According to r2SCAN, rhombohedral indium gallium aluminum phosphide InGa$_3$AlP$_5$ [R3m, rhombohedral] has a lattice parameter a of 3.917 Å, a cell parameter along the c axis of 48.15 Å, a density ρ of 3.938 g/cc and an avg. NN distance r$_{NN}$ of 2.375 Å.
According to CHGNet 0.3.0 (machine-learned potential), Ta2O5 [Cmmm] has a minimum optical phonon frequency ω$_{min}$ at the Γ point (imaginary modes negative) of -51.63 cm⁻¹.
According to r2SCAN, rhombohedral AsGaInSb [R3m, rhombohedral] (+1.2% (0001) biaxial strain) has a DOS near E$_F$ (about ±0.2 eV) of 0.081 states/eV per atom.
At the GW (G₀W₀@PBE) level, cubic rubidium fluoride RbF [Fm$\bar{3}$m, cubic] shows a theoretical E$_g$ (direct) of 9.496 eV. In experiments on it, the band gap is 10.4 eV.
According to PBE, NbTi3O8 [C2/m] (+1.5% biaxial strain in the (001) plane) has a mean atomic volume of 11.2 Å3/atom.
According to r2SCAN, Ag2PbTe3 [Cc] has a theoretical electronic band gap of 0.00 eV.
According to MACE-MPA-0 (machine-learned potential), TiSiC2 [P63mc] has a minimum optical phonon frequency ω$_{min}$ at the Γ point (imaginary modes negative) of 51.75 cm⁻¹.
According to LDA, tetragonal Mo-Pt-Ni compound Mo$_6$PtNi [P4/mmm, tetragonal] has a DOS near E$_F$ (about ±0.2 eV) of 0.817 states/eV per atom.
At the PBE level, orthorhombic manganese zinc chloride MnZnCl$_4$ [Cmmm, orthorhombic] (remark: doubtful) shows a maximum local spin moment of 4.441 μ_B.
At the PBE level, Sr2MgReS6 [I4/m] shows a magnetization M of 0.08 μB/atom.
According to PBE, In2Ga3AlP6 [P3m1] has an orientationally averaged effective hole mass (harmonic average) of 0.247 m_0.
At the vdW-DF2 level, KCuMoN2 [P-4m2] shows a DOS near E$_F$ (about ±0.2 eV) of 0.658 states/eV per atom.